Calculated properties

Ni_Cu (site 2 of 2) in KCu2NbSe4 [Pm, No. 6] (substituted fraction x = 1/8) was studied in PBEsol, where its substitution energy equals 0.36 eV. Within PBEsol, PdAuNiSn2(11-20) [P3m1, No. 156] (6.5 Å thick film) (remark: doubtful) is found to have an electronic density of states near the Fermi level (within about 0.2 eV) of 0.487 states/eV per atom. Within PBEsol+DMFT, Cu3InO6 [Cmmm, No. 65] is found to have a highest long-lived on-site d-electron moment in the paramagnetic (PM) phase of 0.440 μ_B and a largest instantaneous d-shell moment m_inst of 1.025 μ_B. Li_Ga (3-fold site) in FeGa3 [P4_2/mnm, No. 136] (substituted fraction x = 1/24) was studied in r2SCAN (remark: doubtful), where its unit cell dimension a equals 6.174 Å, its cell length c equals 6.580 Å, its average distance from the impurity site to the 3 nearest atoms equals 2.533 Å and its atomic volume change ΔΩ/Ω0 equals 0.916 %. HfCuGeSi [P4/nmm, No. 129] was studied in PBEsol, where its stiffness matrix element C33 equals 204.0 GPa, its stiffness matrix element C44 equals 107.3 GPa, its Poisson's ratio from the Hill-averaged bulk and shear moduli equals 0.244, its speed of sound (longitudinal, polycrystalline) equals 5.267 km s⁻¹, its S-wave velocity of the polycrystalline material equals 3.066 km s⁻¹ and its Debye characteristic temperature from elastic data equals 406.8 K. Within mBEEF, Ca4PtAu(101) [P4/mmm, No. 123] (8.1 Å thick film) (remark: doubtful: it includes the strain energy of another functional's geometry) is found to have a surface energy γ of 0.45 J m-2. Within r2SCAN, In_Ge (site 10 of 12) in ordered Sn0.25Ge0.75 [Cm, No. 8] (substituted fraction x = 1/36) is found to have a unit cell dimension a of 7.260 Å, a lattice parameter b of 4.193 Å, a cell length c of 27.53 Å, an average distance from the impurity site to the 4 nearest atoms of 2.631 Å and an atomic volume change ΔΩ/Ω0 of 0.818 %. Mo_Si in wurtz-stannite MgCu2SiS4 (substituted fraction x = 1/4) was studied in r2SCAN+rVV10, where its total spin moment per cell equals 2 μ_B and its highest spin moment of any atom equals 1.274 μ_B.